DFT results

Q: What does PET-OMat-S+D3(BJ) (machine-learned potential) give for Ag substituting for Cd (site 2 of 2) in Cd3Hg2Se5 in Cm (1 in 9)?
A: The energy of substitution is 1.40 eV.

Task: estimate the DFT-PBEsol result for aluminum-site silicon (SiAl) (next to 8 Al and 4 Mo) in TaTiMo2Al12 in Fmmm (substitution level 1/24).
Answer: energy of substitution 0.36 eV

Task: estimate the DFT-PBEsol result for cobalt-site zinc (ZnCo) in CsCl-type cobalt monosilicide in Pm-3m (substitution level 1/16).
Answer: energy of substitution 2.77 eV

Task: estimate the DFT (LDA) result for O substituting for N in W2NCl8 in P-1 (1 in 4) (remark: doubtful: it includes the strain energy of another functional's geometry).
Answer: energy of substitution -1.80 eV

Q: What does DFT-PBEsol give for selenium-site bismuth (BiSe) (site 2 of 2) in RbSe in P31m (substitution level 1/18)?
A: The energy of substitution is 1.88 eV.

Task: estimate the DFT-r2SCAN result for carbon-site fluorine (FC) in Ti2GaC MAX phase in P63/mmc (substitution level 1/8) (remark: doubtful).
Answer: energy of substitution -1.16 eV

Q: What does r2SCAN+D3(BJ) give for chlorine-site selenium (SeCl) in Sb4O5Cl2 in P21/c (substitution level 1/8) (remark: doubtful: it includes the strain energy of another functional's geometry)?
A: The energy of substitution is 2.50 eV.

Task: estimate the PET-OMat-S (machine-learned potential) result for lead-site silver (AgPb) (site 2 of 3) in Pb6CdTe7 in I4/mmm (substitution level 1/12).
Answer: energy of substitution 1.19 eV

Task: estimate the DFT-r2SCAN result for indium-site cadmium (CdIn) (site 1 of 3) in YSc2In3N6 in Pmm2 (substitution level 1/6).
Answer: energy of substitution 1.79 eV

Task: estimate the DFT-HSE06 result for ruthenium-site iron (FeRu) in Ru2Co in P-3m1 (substitution level 1/18) (remark: doubtful).
Answer: energy of substitution -0.25 eV

Q: What does DFT-PBEsol give for scandium-site manganese (MnSc) (12-fold site) in Sc6MoAs2 in P-62m (substitution level 1/18)?
A: The energy of substitution is 1.10 eV.

Q: What does DFT-HSE06 give for zinc-site aluminum (AlZn) in Sr3ZnN in R-3m (substitution level 1/7)?
A: The energy of substitution is -0.12 eV.

Q: What does SCAN+rVV10 give for Pb substituting for Sr in Sr2SnO4 in Cmce (1 in 8) (remark: doubtful: it includes the strain energy of another functional's geometry)?
A: The energy of substitution is 4.39 eV.

Task: estimate the MACE-MPA-0 (machine-learned potential) result for Ag substituting for Rh in VRh3 in Pm-3m (1 in 24).
Answer: energy of substitution 1.47 eV

Task: estimate the rev-vdW-DF2 result for Lu substituting for Sc in Mg2Sc3Pd3 in P63/mcm (1 in 12) (remark: doubtful: it includes the strain energy of another functional's geometry).
Answer: energy of substitution -0.08 eV

Task: estimate the DFT-HSE06 result for germanium-site indium (InGe) (site 2 of 3) in SnGe3Si10 in R3m (substitution level 1/9) (remark: doubtful: it includes the strain energy of another functional's geometry).
Answer: energy of substitution 1.00 eV

Q: What does PET-OMat-S (machine-learned potential) give for platinum-site aluminum (AlPt) in RhPtSi in F-43m (substitution level 1/8)?
A: The energy of substitution is 0.71 eV.

Task: estimate the DFT (LDA) result for lithium-site cadmium (CdLi) (site 2 of 2) in CsLi2YBr6 in P1 (substitution level 1/6) (remark: doubtful: it includes the strain energy of another functional's geometry).
Answer: energy of substitution 3.36 eV

Task: estimate the SOGGA result for Cd substituting for Al (site 2 of 2) in InAl2B2As5 in Cm (1 in 6).
Answer: energy of substitution 1.19 eV

Q: What does DFT-HSE06 give for nitrogen-site carbon (CN) in Ba4N2FBr in R-3m (substitution level 1/8)?
A: The energy of substitution is 3.47 eV.

Q: What does DFT-HSE06 give for chlorine-site bromine (BrCl) in SrHOCl in P63mc (substitution level 1/8) (remark: doubtful: it includes the strain energy of another functional's geometry)?
A: The energy of substitution is 0.45 eV.

Q: What does DFT-PBEsol give for a substitutional scandium atom (ScW) (12-fold site) in W (tungsten) in Pm-3n (substitution level 1/32)?
A: The energy of substitution is 1.38 eV.

Q: What does DFT-r2SCAN give for tellurium-site iodine (ITe) in AgCu2SbTe4 in I-42m (substitution level 1/20)?
A: The energy of substitution is -0.18 eV.

Task: estimate the DFT-HSE06 result for In substituting for Ge (next to 1 Ge, 3 Rh and 5 Y) in Y3RhGe3 in P-1 (1 in 12) (remark: doubtful: it includes the strain energy of another functional's geometry).
Answer: energy of substitution 1.09 eV